Task: estimate the HSE06 on r²SCAN+rVV10 geometries result for bilayer GaSe-type In2SSe, AbbA CbbC stacking, top layer flipped relative to the bottom one so that S faces S, top layer S-In-In-Se from the bottom (anion positions in capital letters, lowest atomic plane first) (remark: not checked against measurements).
Answer: vacuum-aligned VBM (upper-side vacuum as zero, at 0.11 of the Γ-to-K path) -6.311 eV, fraction of the VBM state localized on layer 1 from the bottom 50 %, fraction of the VBM state localized on layer 2 from the bottom 50 %, conduction band minimum at Γ relative to the top vacuum level -4.249 eV, CBM weight on layer 1 from the bottom 50 % and CBM weight on layer 2 from the bottom 50 %

Q: What does rev-vdW-DF2 with spin-orbit coupling give for an AbC BcA-stacked parallel CdCl2-on-HfSe2 heterobilayer (sites labeled bottom to top, uppercase for anions and lowercase for cations, strained to the same lattice parameter) (remark: not checked against measurements)?
A: The VBM at Γ relative to the vacuum level above is -5.532 eV, the fraction of the VBM state localized on layer 1 from the bottom is 100 %, the fraction of the VBM state localized on layer 2 from the bottom is 0.00 %, the E_CBM(M) − E_vac (top side) is -5.121 eV, the CBM weight on layer 1 from the bottom is 100 % and the CBM weight on layer 2 from the bottom is 0.00 %.

Q: What does optB86b-vdW give for a bilayer of α-In2Se3-type Ga2Te3 (fourfold side down) in AbBcA BcCaB stacking (anion positions in capital letters, lowest atomic plane first) (remark: not checked against measurements; rough, as the gap is nearly or fully closed; a layer's own planes slip at some shifts, so it may keep its form only by symmetry)?
A: The valence band edge E_v relative to the vacuum above the top surface is -5.236 eV and the conduction-band minimum (CBM) measured from the upper-surface vacuum level is -5.293 eV.

Q: What does rev-vdW-DF2 with spin-orbit coupling give for a bilayer of PtSSe (Se-Pt-S from the bottom) on GaS in AbbA BcA stacking (sites lettered from the bottom, anions in capitals, strained to a common lattice) (remark: not checked against measurements)?
A: The E_VBM − E_vac(top) at 0.27 of the way from Γ to M is -6.426 eV, the fraction of the VBM state localized on layer 1 from the bottom is 4 %, the fraction of the VBM state localized on layer 2 from the bottom is 96 %, the conduction band edge at a fraction 0.46 of the Γ→M path, referenced to the vacuum level above the slab is -5.039 eV, the CBM weight on layer 1 from the bottom is 5 % and the CBM weight on layer 2 from the bottom is 95 %.

Task: estimate the r²SCAN+rVV10 result for a PtSe2 monolayer on a polar single-layer CuGaP2Se6 substrate (√3×√3/1×1 supercell, twist angle 30°, polar layer strained to match, its polarization pointing toward PtSe2, which is on its Cu side) (remark: not checked against measurements).
Answer: VBM relative to the vacuum level above, at Γ of the folded supercell Brillouin zone -5.887 eV, fraction of the VBM state localized on layer 1 from the bottom 86 %, fraction of the VBM state localized on layer 2 from the bottom 14 %, CBM energy vs. upper vacuum level (supercell Γ point) -4.548 eV, CBM weight on layer 1 from the bottom 88 % and CBM weight on layer 2 from the bottom 12 %

Q: What does rev-vdW-DF2 with spin-orbit coupling give for a bilayer of GaSe-type Ga2SSe (Se-Ga-Ga-S from the bottom) on ZrS2 in AbC BaaB stacking (sites labeled bottom to top, uppercase for anions and lowercase for cations, strained to the same lattice parameter) (remark: not checked against measurements)?
A: The vacuum-aligned VBM (upper-side vacuum as zero, at 0.21 of the Γ-to-K path) is -6.250 eV, the fraction of the VBM state localized on layer 1 from the bottom is 10 %, the fraction of the VBM state localized on layer 2 from the bottom is 90 %, the E_CBM(M) − E_vac (top side) is -5.723 eV, the CBM weight on layer 1 from the bottom is 99 % and the CBM weight on layer 2 from the bottom is 1 %.

Task: estimate the rev-vdW-DF2 result for a bilayer of GaSe-type GaInS2 (S-Ga-In-S from the bottom) on GaSe in AbbA BccB stacking (sites labeled bottom to top, uppercase for anions and lowercase for cations, strained to the same lattice parameter) (remark: not checked against measurements).
Answer: valence band edge E_v relative to the vacuum above the top surface -6.192 eV and conduction-band minimum (CBM) measured from the upper-surface vacuum level -4.959 eV

Q: What does DFT (LDA) give for a bilayer of GaSe-type GaInS2 (S-Ga-In-S from the bottom) on GaSe-type GaInS2 (S-In-Ga-S from the bottom) in AbbA BccB stacking (anion positions in capital letters, lowest atomic plane first) (remark: not checked against measurements)?
A: The valence band edge E_v relative to the vacuum above the top surface is -6.413 eV and the conduction-band minimum (CBM) measured from the upper-surface vacuum level is -4.806 eV.

Task: estimate the optB86b-vdW result for the bilayer with SnS2 below and PtSSe above, AbC BaC stacking, PtSSe layered Se-Pt-S from the bottom (sites labeled bottom to top, uppercase for anions and lowercase for cations, strained to the same lattice parameter) (remark: not checked against measurements).
Answer: valence band edge E_v relative to the vacuum above the top surface -6.510 eV and conduction-band minimum (CBM) measured from the upper-surface vacuum level -6.246 eV

Task: estimate the DFT (LDA) result for a 6-layer stack of WSe2 in AbA BcB AbA CaC AbA BcB stacking (sites lettered from the bottom, anions in capitals) (remark: not checked against measurements).
Answer: valence band edge E_v relative to the vacuum above the top surface -5.114 eV and conduction-band minimum (CBM) measured from the upper-surface vacuum level -4.174 eV

Task: estimate the rev-vdW-DF2 with spin-orbit coupling result for a bilayer of GaSe-type GaInS2 (S-Ga-In-S from the bottom) on ZrS2 in AbC BaaB stacking (sites lettered from the bottom, anions in capitals, strained to a common lattice) (remark: not checked against measurements).
Answer: vacuum-aligned VBM (upper-side vacuum as zero, at 0.21 of the Γ-to-K path) -6.697 eV, fraction of the VBM state localized on layer 1 from the bottom 16 %, fraction of the VBM state localized on layer 2 from the bottom 84 %, E_CBM(M) − E_vac (top side) -5.855 eV, CBM weight on layer 1 from the bottom 99 % and CBM weight on layer 2 from the bottom 1 %

Task: estimate the r²SCAN+rVV10 result for a H-MoTe2 monolayer on polar monolayer Ga2Te3 with the α-In2Se3 structure (2×2 on √3×√3 cells, rotated by 30°, the polar layer strained to fit, the polar layer's dipole towards H-MoTe2, which lies on its fourfold side) (remark: not checked against measurements).
Answer: valence band maximum relative to the vacuum above (at 0.47 of the way from Γ to K in the supercell's folded zone) -4.529 eV, fraction of the VBM state localized on layer 1 from the bottom 100 %, fraction of the VBM state localized on layer 2 from the bottom 0.00 %, E_C − E_vac,top at M (supercell folded Brillouin zone) -4.149 eV, CBM weight on layer 1 from the bottom 97 % and CBM weight on layer 2 from the bottom 3 %